CF2 adsorbed on amorphous SiO2 with 4.1 Si-CH3 per nm², coverage 0.69 per nm², intact by rev-vdW-DF2//r2SCAN+rVV10 (remark: not checked against measurements; one small patch, and a learned potential made the glass; at best metastable, as a reacted form is lower in r2SCAN+rVV10) -> binding energy to the surface (negative if bound) -0.28 eV